Q: What does r²SCAN give for melt-quenched amorphous W-Hf-Ni (29 at.% Hf and 21 at.% Ni, balance W) (remark: a learned potential made the glass)?
A: The mass density is 15.54 g/cm³, the mean coordination number ⟨r⟩ is 12.6, the bond length (mean) is 2.882 Å and the per-atom formation energy is 0.120 eV/atom.

Q: What does r²SCAN+rVV10 give for amorphous Ta91Hf9 oxide (remark: a learned potential made the glass)?
A: The mass density is 7.700 g/cm³, the modulus of elasticity is 101 GPa, the average cation coordination number is 5.70, the bond length (mean) is 1.975 Å and the per-atom formation energy is -3.08 eV/atom.

Q: What does r²SCAN+rVV10 give for amorphous Hf38Al29Zr25Lu8 oxide (remark: a learned potential made the glass)?
A: The mass density is 6.851 g/cm³, the modulus of elasticity is 144 GPa, the average cation coordination number is 5.88, the bond length (mean) is 2.054 Å and the per-atom formation energy is -3.57 eV/atom.

Q: What does r²SCAN+rVV10 give for glassy zirconium tantalum hafnium oxide (Zr0.63Ta0.27Hf0.1O2.135) (remark: a learned potential made the glass)?
A: The mass density is 6.747 g/cm³, the modulus of elasticity is 140 GPa, the average cation coordination number is 6.47, the bond length (mean) is 2.100 Å and the per-atom formation energy is -3.49 eV/atom.

Q: What does a learned potential give for glassy Se-Ge-As-Si (30 at.% Ge, 11 at.% As and 10 at.% Si, balance Se)?
A: The mass density is 4.214 g/cm³, the atomic number density ρ0 is 35.48 atoms/nm³ and the average coordination is 2.912.

Task: estimate the r²SCAN+rVV10 result for glassy aluminum hafnium titanium oxide (Al0.42Hf0.42Ti0.16O1.79) (remark: a learned potential made the glass).
Answer: mass density 6.286 g/cm³, modulus of elasticity 141 GPa, average cation coordination number 5.51, bond length (mean) 1.971 Å and per-atom formation energy -3.45 eV/atom

Q: What does r²SCAN+rVV10 give for amorphous Ta59Bi41 oxide (remark: a learned potential made the glass)?
A: The mass density is 8.196 g/cm³, the modulus of elasticity is 67.2 GPa, the average cation coordination number is 5.73, the bond length (mean) is 2.122 Å and the per-atom formation energy is -2.49 eV/atom.

Q: What does r²SCAN give for amorphous Co84P16 (remark: a learned potential made the glass)?
A: The mass density is 8.275 g/cm³, the mean coordination number ⟨r⟩ is 12.2, the bond length (mean) is 2.485 Å and the per-atom formation energy is -0.0503 eV/atom.

Task: estimate the r²SCAN+rVV10 result for amorphous Zr73Hf27 oxynitride with 11% N (remark: a learned potential made the glass).
Answer: mass density 6.622 g/cm³, modulus of elasticity 147 GPa, average cation coordination number 6.36, bond length (mean) 2.133 Å and per-atom formation energy -3.43 eV/atom

Task: estimate the a learned potential result for glassy Te-Ge-Se-Sb (29 at.% Ge, 24.8 at.% Se and 12 at.% Sb, balance Te).
Answer: mass density 5.153 g/cm³, atomic number density ρ0 31.37 atoms/nm³ and average coordination 2.858

Task: estimate the r²SCAN+rVV10 result for glassy indium silicon aluminum oxide (In0.68Si0.26Al0.06O1.63) (remark: a learned potential made the glass).
Answer: mass density 5.520 g/cm³, modulus of elasticity 90.8 GPa, average cation coordination number 5.10, bond length (mean) 2.030 Å and per-atom formation energy -2.20 eV/atom

Task: estimate the r²SCAN result for melt-quenched amorphous W-Ni (24 at.% Ni, balance W) (remark: a learned potential made the glass).
Answer: mass density 17.11 g/cm³, mean coordination number ⟨r⟩ 12.5, bond length (mean) 2.787 Å and per-atom formation energy 0.311 eV/atom

Q: What does r²SCAN+rVV10 give for glassy ITZO (Zn:In:Sn = 37:32:31) (remark: a learned potential made the glass)?
A: The mass density is 6.470 g/cm³, the modulus of elasticity is 108 GPa, the average cation coordination number is 5.28, the bond length (mean) is 2.080 Å and the per-atom formation energy is -1.71 eV/atom.

Task: estimate the r²SCAN result for melt-quenched amorphous Fe-Y-B (20 at.% Y and 13 at.% B, balance Fe) (remark: a learned potential made the glass).
Answer: mass density 6.343 g/cm³, mean coordination number ⟨r⟩ 11.7, bond length (mean) 2.708 Å and per-atom formation energy 0.0706 eV/atom

Task: estimate the r²SCAN+rVV10 result for glassy Al-Hf-O (cation ratio Al:Hf = 86:14) (remark: a learned potential made the glass).
Answer: mass density 4.347 g/cm³, modulus of elasticity 164 GPa, average cation coordination number 4.89, bond length (mean) 1.866 Å and per-atom formation energy -3.30 eV/atom

Task: estimate the r²SCAN+rVV10 result for amorphous In55Ga33Zn12 oxide (remark: a learned potential made the glass).
Answer: mass density 6.253 g/cm³, modulus of elasticity 108 GPa, average cation coordination number 5.14, bond length (mean) 2.067 Å and per-atom formation energy -1.84 eV/atom

Q: What does r²SCAN+rVV10 give for glassy indium silicon zinc oxide (In0.63Si0.27Zn0.1O1.585) (remark: a learned potential made the glass)?
A: The mass density is 5.503 g/cm³, the modulus of elasticity is 93.4 GPa, the average cation coordination number is 5.04, the bond length (mean) is 2.027 Å and the per-atom formation energy is -2.13 eV/atom.

Q: What does r²SCAN+rVV10 give for glassy aluminum titanium zirconium lanthanum oxide (Al0.29Ti0.27Zr0.25La0.19O1.76) (remark: a learned potential made the glass)?
A: The mass density is 4.750 g/cm³, the modulus of elasticity is 120 GPa, the average cation coordination number is 6.00, the bond length (mean) is 2.113 Å and the per-atom formation energy is -3.49 eV/atom.

Q: What does r²SCAN+rVV10 give for glassy silicon titanium lithium oxide (Si0.67Ti0.2Li0.13O1.805) (remark: a learned potential made the glass)?
A: The mass density is 2.492 g/cm³, the modulus of elasticity is 62.1 GPa, the average cation coordination number is 4.11, the bond length (mean) is 1.721 Å and the per-atom formation energy is -2.97 eV/atom.

Task: estimate the r²SCAN+rVV10 result for a-La0.51Ti0.23Zr0.21Sr0.05Ox (remark: a learned potential made the glass).
Answer: mass density 5.593 g/cm³, modulus of elasticity 96.7 GPa, average cation coordination number 6.53, bond length (mean) 2.322 Å and per-atom formation energy -3.65 eV/atom

Task: estimate the r²SCAN+rVV10 result for glassy S-Ge-Ga (27 at.% Ge and 19 at.% Ga, balance S) (remark: a learned potential made the glass).
Answer: mass density 3.563 g/cm³, modulus of elasticity 37.7 GPa, mean coordination number ⟨r⟩ 3.05, bond length (mean) 2.355 Å and per-atom formation energy -0.410 eV/atom

Task: estimate the r²SCAN result for amorphous Fe76B17C7 (remark: a learned potential made the glass).
Answer: mass density 7.310 g/cm³, mean coordination number ⟨r⟩ 12.0, bond length (mean) 2.453 Å and per-atom formation energy 0.0690 eV/atom

Task: estimate the r²SCAN+rVV10 result for amorphous Sb46Ge6Se48 (remark: a learned potential made the glass).
Answer: mass density 5.265 g/cm³, modulus of elasticity 20.4 GPa, mean coordination number ⟨r⟩ 2.70, bond length (mean) 2.672 Å and per-atom formation energy -0.112 eV/atom

Task: estimate the r²SCAN+rVV10 result for glassy tantalum hafnium silicon zirconium oxide (Ta0.62Hf0.19Si0.12Zr0.07O2.31) (remark: a learned potential made the glass).
Answer: mass density 6.938 g/cm³, modulus of elasticity 94.2 GPa, average cation coordination number 5.51, bond length (mean) 1.969 Å and per-atom formation energy -3.15 eV/atom

Q: What does r²SCAN+rVV10 give for amorphous Zn65Sn15Al13Ga7 oxide (remark: a learned potential made the glass)?
A: The mass density is 5.372 g/cm³, the modulus of elasticity is 101 GPa, the average cation coordination number is 4.46, the bond length (mean) is 1.969 Å and the per-atom formation energy is -1.86 eV/atom.

Task: estimate the r²SCAN+rVV10 result for glassy (Hf0.68Zr0.21Ti0.11)O2 (remark: a learned potential made the glass).
Answer: mass density 8.014 g/cm³, modulus of elasticity 135 GPa, average cation coordination number 6.32, bond length (mean) 2.094 Å and per-atom formation energy -3.66 eV/atom

Task: estimate the r²SCAN+rVV10 result for glassy Te-Si (41 at.% Si, balance Te) (remark: a learned potential made the glass).
Answer: mass density 4.253 g/cm³, modulus of elasticity 21.9 GPa, mean coordination number ⟨r⟩ 2.83, bond length (mean) 2.514 Å and per-atom formation energy 0.0338 eV/atom

Q: What does a learned potential give for glassy silicon dioxide?
A: The mass density is 2.175 g/cm³, the atomic number density ρ0 is 65.40 atoms/nm³ and the average cation coordination number is 4.001.

Q: What does r²SCAN+rVV10 give for glassy Si-Mg-O (cation ratio Si:Mg = 78:22) (remark: a learned potential made the glass)?
A: The mass density is 2.310 g/cm³, the modulus of elasticity is 64.6 GPa, the average cation coordination number is 4.10, the bond length (mean) is 1.716 Å and the per-atom formation energy is -2.94 eV/atom.

Task: estimate the r²SCAN+rVV10 result for glassy GaGeSe2 (remark: a learned potential made the glass).
Answer: mass density 4.845 g/cm³, modulus of elasticity 41.4 GPa, mean coordination number ⟨r⟩ 3.23, bond length (mean) 2.478 Å and per-atom formation energy -0.353 eV/atom

Task: estimate the r²SCAN+rVV10 result for glassy tantalum lanthanum oxide (Ta0.65La0.35O2.15) (remark: a learned potential made the glass).
Answer: mass density 7.207 g/cm³, modulus of elasticity 78.8 GPa, average cation coordination number 6.24, bond length (mean) 2.193 Å and per-atom formation energy -3.31 eV/atom

Q: What does r²SCAN+rVV10 give for glassy zinc silicon boron oxide (Zn0.35Si0.33B0.32O1.49) (remark: a learned potential made the glass)?
A: The mass density is 3.094 g/cm³, the modulus of elasticity is 52.1 GPa, the average cation coordination number is 3.74, the bond length (mean) is 1.692 Å and the per-atom formation energy is -2.41 eV/atom.